Computed values

Calculations on Cu2Nb2SeS5 (Cm) with r2SCAN yield a volume per atom of 16.9 A^3/atom. With r2SCAN+rVV10, we obtain for W2TiMoS8 (P3m1) (+0.8% biaxial strain in the (0001) plane) a strain along the (0001) plane normal of -0.290 %.